- Sb_Si defect 1.4 Å beneath the Si-terminated MnP-type RhSi(011) surface, b < a < c setting, Sb relaxes off-site: r²SCAN+rVV10 on rescaled rev-vdW-DF2 geometries (remark: the same calculation in rev-vdW-DF2 missed its lab check on pure metals) substitution energy of Sb for Si (Sb referenced to gas-phase SbH₃ minus 3/2 H₂, Si to solid Si) -0.51 eV, ΔE_seg (this site minus the equivalent site at 4.2 Å depth) -0.55 eV
- Ni in place of one Co atom 4.1 Å below the Al/Co-terminated CoAl(110) surface: RPBE on rescaled rev-vdW-DF2 geometries (remark: the same calculation in rev-vdW-DF2 missed its lab check on pure metals) substitution energy (Ni taken from ferromagnetic solid Ni, Co returned to ferromagnetic solid Co) -0.05 eV
- Zr-doped Mo(110) (one substitutional dopant, site 2.1 Å below the surface): BEEF-vdW on rescaled rev-vdW-DF2 geometries (remark: the same calculation in rev-vdW-DF2 missed its lab check on pure metals) Zr_Mo defect formation energy with chemical potentials from solid Zr and solid Mo -0.16 eV, ΔE_seg (this site minus the equivalent site at 4.4 Å depth) 0.07 eV
- Ir-for-Zr substitution in amorphous ZrB₂, site average: RPBE on r²SCAN geometries (remark: not checked against measurements; a learned potential made the glass) substitutional defect formation energy (bulk Ir and bulk Zr reservoirs) 1.43 eV
- TiSi(210) slab with one As atom substituted at the Si site 0.7 Å below its Si/Ti-terminated surface, axes b < c < a: BEEF-vdW on rescaled rev-vdW-DF2 geometries (remark: the same calculation in rev-vdW-DF2 missed its lab check on pure metals) substitution energy of As for Si (As referenced to gas-phase AsH₃ minus 3/2 H₂, Si to solid Si) -0.93 eV, ΔE_seg (this site minus the equivalent site at 5.0 Å depth) -0.62 eV
- substitutional F at a lattice site 4.0 Å below the ferromagnetic Ni(111) surface: rev-vdW-DF2 (remark: this method missed its lab check on pure metals) substitutional defect formation energy E_f (F source: gaseous HF − ½ H₂, Ni sink: ferromagnetic solid Ni) 3.03 eV
- I_Mo defect 0.6 Å beneath the Si-terminated (110) surface of Mo₃Si, optimized geometry has I off its nominal site: RPBE on rescaled rev-vdW-DF2 geometries (remark: the same calculation in rev-vdW-DF2 missed its lab check on pure metals; metastable, as the impurity lies lower away from the site) I-for-Mo substitutional energy with μ(I) = E(HI, gas) − ½E(H₂, gas) and μ(Mo) = E(solid Mo) per atom 1.41 eV, ΔE_seg (this site minus the equivalent site at 4.1 Å depth) -4.24 eV
- hexagonal MoSi₂(10-11) surface (Si-terminated) containing one Zn-on-Mo point defect at a depth of 4.6 Å: rev-vdW-DF2 (remark: this method missed its lab check on pure metals) Zn_Mo defect formation energy with chemical potentials from solid Zn and solid Mo 3.33 eV
- Ni in place of one Ta atom 4.6 Å below the Ta(110) surface: rev-vdW-DF2 (remark: this method missed its lab check on pure metals) ΔE_subst with ferromagnetic Ni(s) as source and Ta(s) as sink -0.04 eV
- Cl_Si defect in the topmost plane of the Si-terminated (10-12) surface of NbSi₂, optimized geometry has Cl off its nominal site: BEEF-vdW on rescaled rev-vdW-DF2 geometries (remark: the same calculation in rev-vdW-DF2 missed its lab check on pure metals) Cl-for-Si substitutional energy with μ(Cl) = E(HCl, gas) − ½E(H₂, gas) and μ(Si) = E(solid Si) per atom -0.91 eV, ΔE_seg (this site minus the equivalent site at 4.1 Å depth) -4.01 eV
- Al₃Sc(111) slab with one W atom substituted at the Al site 2.5 Å below its Al/Sc-terminated surface: rev-vdW-DF2 (remark: this method missed its lab check on pure metals) W_Al defect formation energy with chemical potentials from solid W and solid Al 1.41 eV, ΔE_seg (this site minus the equivalent site at 4.9 Å depth) -0.08 eV
- B substituting for one Si atom 4.2 Å beneath the Ru/Si-terminated (110) surface of CsCl-type RuSi: rev-vdW-DF2 (remark: this method missed its lab check on pure metals) substitution energy of B for Si (B referenced to gas-phase BH₃ minus 3/2 H₂, Si to solid Si) 0.59 eV
- substitutional P on the Ta site 0.6 Å below the N-terminated ε-TaN(10-11) surface, optimized geometry has P off its nominal site: rev-vdW-DF2 (remark: this method missed its lab check on pure metals) substitution energy of P for Ta (P referenced to gas-phase PH₃ minus 3/2 H₂, Ta to solid Ta) 0.92 eV
- substitutional Ag on one Al site 1.1 Å below the Al-terminated Al₃Ti(110) surface: BEEF-vdW on rescaled rev-vdW-DF2 geometries (remark: the same calculation in rev-vdW-DF2 missed its lab check on pure metals) Ag_Al defect formation energy with chemical potentials from solid Ag and solid Al 1.11 eV, ΔE_seg (this site minus the equivalent site at 4.0 Å depth) -0.47 eV
- Ru_Ir in the outermost atomic layer of Ir(100): r²SCAN+rVV10 on rescaled rev-vdW-DF2 geometries (remark: the same calculation in rev-vdW-DF2 missed its lab check on pure metals; the real surface reconstructs, unlike this one) Ru_Ir defect formation energy with chemical potentials from solid Ru and solid Ir 0.13 eV, ΔE_seg (this site minus the equivalent site at 3.8 Å depth) 0.24 eV
- NiSi(111) slab with one Mg atom substituted at the Ni site 4.0 Å below its Ni/Si-terminated surface, crystal axes b, a, c in order of increasing length: BEEF-vdW on rescaled rev-vdW-DF2 geometries (remark: the same calculation in rev-vdW-DF2 missed its lab check on pure metals) substitution energy ΔE_sub (Mg source: solid Mg, Ni sink: bulk ferromagnetic Ni) 2.41 eV
- P in place of one Si atom in the top plane of the Si-terminated CoSi2(111) surface: r²SCAN+rVV10 on rescaled rev-vdW-DF2 geometries (remark: the same calculation in rev-vdW-DF2 missed its lab check on pure metals; the thin clean slab is slightly more stable with its upper planes slid) substitution energy of P for Si (P referenced to gas-phase PH₃ minus 3/2 H₂, Si to solid Si) -0.93 eV, ΔE_seg (this site minus the equivalent site at 6.1 Å depth) -0.79 eV
- substitutional S at the Ir site 2.3 Å below the Al/Ir-terminated IrAl(110) surface, optimized geometry has S off its nominal site: BEEF-vdW on rescaled rev-vdW-DF2 geometries (remark: the same calculation in rev-vdW-DF2 missed its lab check on pure metals; metastable, as the impurity lies over 1 eV lower away from the site) substitutional formation energy E_f (μ_S from gaseous H₂S minus H₂, μ_Ir from bulk solid Ir) 2.92 eV, ΔE_seg (this site minus the equivalent site at 4.4 Å depth) -0.97 eV
- Mo substituting for one Cu atom at a depth of 3.5 Å in Al-terminated θ-CuAl₂(001): RPBE on rescaled rev-vdW-DF2 geometries (remark: the same calculation in rev-vdW-DF2 missed its lab check on pure metals) Mo_Cu defect formation energy with chemical potentials from solid Mo and solid Cu 1.25 eV
- W-doped Ru(10-10) (one substitutional dopant, site 4.6 Å below the surface): RPBE on rescaled rev-vdW-DF2 geometries (remark: the same calculation in rev-vdW-DF2 missed its lab check on pure metals) W_Ru defect formation energy with chemical potentials from solid W and solid Ru -0.24 eV
- Cl in place of one Ti atom 4.2 Å below the TiN(100) surface: BEEF-vdW on rescaled rev-vdW-DF2 geometries (remark: the same calculation in rev-vdW-DF2 missed its lab check on pure metals; run without spin, though it may be magnetic) Cl-for-Ti substitutional energy with μ(Cl) = E(HCl, gas) − ½E(H₂, gas) and μ(Ti) = E(solid Ti) per atom 8.62 eV
- N_Ir defect 0.8 Å beneath the Si-terminated (011) surface of IrSi, b < a < c setting, N relaxes off-site: BEEF-vdW on rescaled rev-vdW-DF2 geometries (remark: the same calculation in rev-vdW-DF2 missed its lab check on pure metals; run without spin, though it may be magnetic) substitution energy of N for Ir (N referenced to gas-phase NH₃ minus 3/2 H₂, Ir to solid Ir) 2.59 eV
- CoSi(100) slab with one Pt atom substituted at the Co site 0.1 Å below its Co/Si-terminated surface: BEEF-vdW on rescaled rev-vdW-DF2 geometries (remark: the same calculation in rev-vdW-DF2 missed its lab check on pure metals; the clean slab may be magnetic) substitution energy ΔE_sub (Pt source: solid Pt, Co sink: bulk ferromagnetic Co) -0.70 eV
- substitutional Hf at the Ni site 2.1 Å below the Al/Ni-terminated NiAl(110) surface: rev-vdW-DF2 (remark: this method missed its lab check on pure metals) substitution energy ΔE_sub (Hf source: solid Hf, Ni sink: bulk ferromagnetic Ni) 1.90 eV, ΔE_seg (this site minus the equivalent site at 4.2 Å depth) -0.58 eV
- Ta-for-Ti substitution in amorphous Ti₄₂Si₈N₅₀, site average: r2SCAN (remark: not checked against measurements; a learned potential made the glass) substitutional defect formation energy (bulk Ta and bulk Ti reservoirs) 1.25 eV
- Ge_Zr defect 1.1 Å beneath the Si-terminated (021) surface of ZrSi₂, axes c < a < b, Ge relaxes off the site: r²SCAN+rVV10 on rescaled rev-vdW-DF2 geometries (remark: the same calculation in rev-vdW-DF2 missed its lab check on pure metals; metastable, as a structure with a displaced host atom lies lower) Ge_Zr defect formation energy with chemical potentials from solid Ge and solid Zr 3.78 eV
- F in place of one Si atom in the top plane of the Si-terminated NiSi2(111) surface, F relaxes off the site: BEEF-vdW on rescaled rev-vdW-DF2 geometries (remark: the same calculation in rev-vdW-DF2 missed its lab check on pure metals) F-for-Si substitutional energy with μ(F) = E(HF, gas) − ½E(H₂, gas) and μ(Si) = E(solid Si) per atom 0.85 eV, ΔE_seg (this site minus the equivalent site at 4.6 Å depth) -0.85 eV
- Ag-doped W(100) (one substitutional dopant, site 1.5 Å below the surface): RPBE on rescaled rev-vdW-DF2 geometries (remark: the same calculation in rev-vdW-DF2 missed its lab check on pure metals) Ag_W defect formation energy with chemical potentials from solid Ag and solid W 1.95 eV, ΔE_seg (this site minus the equivalent site at 4.6 Å depth) -0.71 eV
- W-substituted C54-TiSi₂(111) (Si-terminated, one Si → W, site depth 4.4 Å), a < b < c setting: RPBE on rescaled rev-vdW-DF2 geometries (remark: the same calculation in rev-vdW-DF2 missed its lab check on pure metals; the clean surface is partly reconstructed) W_Si defect formation energy with chemical potentials from solid W and solid Si 1.89 eV
- substitutional B on one Si site 0.4 Å below the Si-terminated TaSi₂(10-12) surface, optimized geometry has B off its nominal site: rev-vdW-DF2 (remark: this method missed its lab check on pure metals) substitution energy of B for Si (B referenced to gas-phase BH₃ minus 3/2 H₂, Si to solid Si) 0.00 eV, ΔE_seg (this site minus the equivalent site at 4.2 Å depth) -0.41 eV
- N_Nb in the outermost atomic layer of Nb(110), optimized geometry has N off its nominal site: rev-vdW-DF2 (remark: this method missed its lab check on pure metals) substitution energy of N for Nb (N referenced to gas-phase NH₃ minus 3/2 H₂, Nb to solid Nb) -0.54 eV, ΔE_seg (this site minus the equivalent site at 4.6 Å depth) -1.25 eV
- As_W defect 3.1 Å beneath the Si-terminated surface of tetragonal WSi₂(112), optimized geometry has As off its nominal site: r²SCAN+rVV10 on rescaled rev-vdW-DF2 geometries (remark: the same calculation in rev-vdW-DF2 missed its lab check on pure metals; metastable, as a structure with a displaced host atom lies lower) substitution energy of As for W (As referenced to gas-phase AsH₃ minus 3/2 H₂, W to solid W) 3.41 eV, ΔE_seg (this site minus the equivalent site at 5.1 Å depth) -0.91 eV